DFT results

Calculations on Co-for-Al substitution at the CSL interface of Al₃Sc(111) and N-terminated TiN(111) (most energetically favourable site, 1 impurity atom per 0.87 nm², cell matching 1:4, misorientation 0°, strain on TiN -3.4%/-3.4%) with r2SCAN (remark: an idealized interface, with no sites tried inside the TiN) yield a shortest Co–Sc interatomic distance involving the solute of 2.74 angstrom, a shortest Co–Al interatomic distance involving the solute of 2.77 angstrom, a Q_Bader(Co solute) of -1.10 e, a Hirshfeld magnetic moment of the Co solute of 1.42 μ_B and a cobalt solute atomic volume from Voronoi analysis of 16.1 Å³.